DFT results

monoclinic Sc5AsS5 (space group C2/m)
functional: r²SCAN
interband imaginary permittivity ε″ at 0.5 eV: 9.7
interband imaginary permittivity ε″ at 0.75 eV: 10
interband imaginary permittivity ε″ at 1 eV: 5.9
interband imaginary permittivity ε″ at 1.25 eV: 2.9
interband imaginary permittivity ε″ at 1.5 eV: 1.7
interband imaginary permittivity ε″ at 2 eV: 1.4

ScAgAuIn (space group F-43m)
functional: r²SCAN
interband imaginary permittivity ε″ at 0.5 eV: 11
interband imaginary permittivity ε″ at 0.75 eV: 18
interband imaginary permittivity ε″ at 1 eV: 17
interband imaginary permittivity ε″ at 1.25 eV: 35
interband imaginary permittivity ε″ at 1.5 eV: 29
interband imaginary permittivity ε″ at 2 eV: 17

trigonal Nb10Ge6B (space group P-31m)
functional: r²SCAN
interband imaginary permittivity ε″ at 0.5 eV: 75
interband imaginary permittivity ε″ at 0.75 eV: 55
interband imaginary permittivity ε″ at 1 eV: 38
interband imaginary permittivity ε″ at 1.25 eV: 32
interband imaginary permittivity ε″ at 1.5 eV: 28
interband imaginary permittivity ε″ at 2 eV: 22

orthorhombic scandium zinc boride Sc2ZnB6 (space group Pbam)
functional: r²SCAN
interband imaginary permittivity ε″ at 3 eV: 11
interband imaginary permittivity ε″ at 5 eV: 8.3

cubic Sc-Ni compound Sc2Ni (space group Fd-3m)
functional: r²SCAN
interband imaginary permittivity ε″ at 0.5 eV: 58
interband imaginary permittivity ε″ at 0.75 eV: 47
interband imaginary permittivity ε″ at 1 eV: 37
interband imaginary permittivity ε″ at 1.25 eV: 24
interband imaginary permittivity ε″ at 1.5 eV: 22
interband imaginary permittivity ε″ at 2 eV: 20

MgRuCuZn (space group Pmmm)
functional: r²SCAN
interband imaginary permittivity ε″ at 0.5 eV: 13
interband imaginary permittivity ε″ at 0.75 eV: 11
interband imaginary permittivity ε″ at 1 eV: 14
interband imaginary permittivity ε″ at 1.25 eV: 22
interband imaginary permittivity ε″ at 1.5 eV: 21
interband imaginary permittivity ε″ at 2 eV: 19

monoclinic Y6GaP2S3 (space group C2/m)
functional: r²SCAN
interband imaginary permittivity ε″ at 0.5 eV: 26
interband imaginary permittivity ε″ at 0.75 eV: 15
interband imaginary permittivity ε″ at 1 eV: 14
interband imaginary permittivity ε″ at 1.25 eV: 13
interband imaginary permittivity ε″ at 1.5 eV: 9.8
interband imaginary permittivity ε″ at 2 eV: 6.4

tetragonal lanthanum nickel ruthenium silicide LaNiRuSi2 (space group I-4m2)
functional: r²SCAN
interband imaginary permittivity ε″ at 3 eV: 10
interband imaginary permittivity ε″ at 5 eV: 7.6

MgZn7Ga12 (space group R-3)
functional: r²SCAN
interband imaginary permittivity ε″ at 3 eV: 9.5
interband imaginary permittivity ε″ at 5 eV: 1.9

Ba2RhCu (space group P63/mmc)
functional: r²SCAN+rVV10
interband imaginary permittivity ε″ at 3 eV: 7.4
interband imaginary permittivity ε″ at 5 eV: 3.1

BaSrGa2 (space group P4/mmm)
functional: r²SCAN
interband imaginary permittivity ε″ at 3 eV: 6.1
interband imaginary permittivity ε″ at 5 eV: 4.4

tetragonal calcium platinum indium germanide CaPt2InGe (space group P4/nmm)
functional: r²SCAN
interband imaginary permittivity ε″ at 0.5 eV: 76
interband imaginary permittivity ε″ at 0.75 eV: 47
interband imaginary permittivity ε″ at 1 eV: 28
interband imaginary permittivity ε″ at 1.25 eV: 19
interband imaginary permittivity ε″ at 1.5 eV: 15
interband imaginary permittivity ε″ at 2 eV: 12

tetragonal Ti-Mo-Cu compound Ti4MoCu (space group P4/mmm)
functional: r²SCAN
interband imaginary permittivity ε″ at 3 eV: 16
interband imaginary permittivity ε″ at 5 eV: 10

rhombohedral calcium palladium boride Ca3Pd7B2 (space group R-3m)
functional: r²SCAN
interband imaginary permittivity ε″ at 3 eV: 8.3
interband imaginary permittivity ε″ at 5 eV: 5.5

YbNiGe2 (space group Immm)
functional: r²SCAN
interband imaginary permittivity ε″ at 3 eV: 12
interband imaginary permittivity ε″ at 5 eV: 10

phi-AgIn2 (space group I4/mcm)
functional: r²SCAN
interband imaginary permittivity ε″ at 3 eV: 6.8
interband imaginary permittivity ε″ at 5 eV: 2.0

orthorhombic La-Ag-Zn compound LaAg3Zn2 (space group Cmcm)
functional: r²SCAN
interband imaginary permittivity ε″ at 3 eV: 7.8
interband imaginary permittivity ε″ at 5 eV: 6.2

orthorhombic calcium indium arsenide CaIn2As (space group Amm2)
functional: r²SCAN+rVV10
interband imaginary permittivity ε″ at 3 eV: 15
interband imaginary permittivity ε″ at 5 eV: 5.5

cubic Pt-Cu-Au compound PtCu2Au (space group Fm-3m)
functional: r²SCAN
interband imaginary permittivity ε″ at 0.5 eV: 67
interband imaginary permittivity ε″ at 0.75 eV: 33
interband imaginary permittivity ε″ at 1 eV: 20
interband imaginary permittivity ε″ at 1.25 eV: 21
interband imaginary permittivity ε″ at 1.5 eV: 19
interband imaginary permittivity ε″ at 2 eV: 14

orthorhombic Zr4BS3 (space group Cmmm)
functional: r²SCAN
interband imaginary permittivity ε″ at 0.5 eV: 33
interband imaginary permittivity ε″ at 0.75 eV: 23
interband imaginary permittivity ε″ at 1 eV: 19
interband imaginary permittivity ε″ at 1.25 eV: 25
interband imaginary permittivity ε″ at 1.5 eV: 19
interband imaginary permittivity ε″ at 2 eV: 14

tetragonal calcium titanium platinum silicide Ca2TiPt4Si3 (space group P-4m2)
functional: r²SCAN
interband imaginary permittivity ε″ at 0.5 eV: 64
interband imaginary permittivity ε″ at 0.75 eV: 36
interband imaginary permittivity ε″ at 1 eV: 21
interband imaginary permittivity ε″ at 1.25 eV: 18
interband imaginary permittivity ε″ at 1.5 eV: 20
interband imaginary permittivity ε″ at 2 eV: 17

tetragonal Ba-Rh-Pt-Sn compound Ba2Rh3PtSn4 (space group P-4m2)
functional: r²SCAN
interband imaginary permittivity ε″ at 3 eV: 7.2
interband imaginary permittivity ε″ at 5 eV: 6.7

trigonal Ti8Zn2C3N3 (space group P-3m1)
functional: r²SCAN
interband imaginary permittivity ε″ at 0.5 eV: 55
interband imaginary permittivity ε″ at 0.75 eV: 48
interband imaginary permittivity ε″ at 1 eV: 34
interband imaginary permittivity ε″ at 1.25 eV: 30
interband imaginary permittivity ε″ at 1.5 eV: 24
interband imaginary permittivity ε″ at 2 eV: 18

tetragonal Pd-Ag-Zn compound PdAg4Zn15 (space group P4/mmm)
functional: r²SCAN
interband imaginary permittivity ε″ at 0.5 eV: 51
interband imaginary permittivity ε″ at 0.75 eV: 15
interband imaginary permittivity ε″ at 1 eV: 19
interband imaginary permittivity ε″ at 1.25 eV: 28
interband imaginary permittivity ε″ at 1.5 eV: 26
interband imaginary permittivity ε″ at 2 eV: 17

orthorhombic chromium aluminum silicide CrAlSi (space group Fdd2)
functional: r²SCAN
interband imaginary permittivity ε″ at 3 eV: 13
interband imaginary permittivity ε″ at 5 eV: 24

La3Pd3Ge (space group Imm2)
functional: r²SCAN
interband imaginary permittivity ε″ at 0.5 eV: 48
interband imaginary permittivity ε″ at 0.75 eV: 41
interband imaginary permittivity ε″ at 1 eV: 46
interband imaginary permittivity ε″ at 1.25 eV: 33
interband imaginary permittivity ε″ at 1.5 eV: 28
interband imaginary permittivity ε″ at 2 eV: 15

Sc2Zn15Ga2 (space group R-3m)
functional: r²SCAN
interband imaginary permittivity ε″ at 3 eV: 25
interband imaginary permittivity ε″ at 5 eV: 5.0

orthorhombic ytterbium platinum germanide YbPtGe2 (space group Immm)
functional: r²SCAN
interband imaginary permittivity ε″ at 3 eV: 11
interband imaginary permittivity ε″ at 5 eV: 9.9

rhombohedral magnesium indium tin selenide MgIn4SnSe8 (space group R3m)
functional: r²SCAN+rVV10
interband imaginary permittivity ε″ at 0.5 eV: 2.7
interband imaginary permittivity ε″ at 0.75 eV: 1.3
interband imaginary permittivity ε″ at 1 eV: 1.5
interband imaginary permittivity ε″ at 1.25 eV: 2.5
interband imaginary permittivity ε″ at 1.5 eV: 1.1
interband imaginary permittivity ε″ at 2 eV: 1.8

monoclinic La6AsSe2S3 (space group C2/m)
functional: r²SCAN+rVV10
interband imaginary permittivity ε″ at 3 eV: 3.7
interband imaginary permittivity ε″ at 5 eV: 5.5

hexagonal Ac-Cd compound AcCd5 (space group P6/mmm)
functional: r²SCAN
interband imaginary permittivity ε″ at 0.5 eV: 51
interband imaginary permittivity ε″ at 0.75 eV: 33
interband imaginary permittivity ε″ at 1 eV: 40
interband imaginary permittivity ε″ at 1.25 eV: 43
interband imaginary permittivity ε″ at 1.5 eV: 37
interband imaginary permittivity ε″ at 2 eV: 30

monoclinic Ag-Ga-Al compound Ag6Ga5Al (space group C2/m)
functional: r²SCAN
interband imaginary permittivity ε″ at 0.5 eV: 90
interband imaginary permittivity ε″ at 0.75 eV: 54
interband imaginary permittivity ε″ at 1 eV: 33
interband imaginary permittivity ε″ at 1.25 eV: 23
interband imaginary permittivity ε″ at 1.5 eV: 18
interband imaginary permittivity ε″ at 2 eV: 18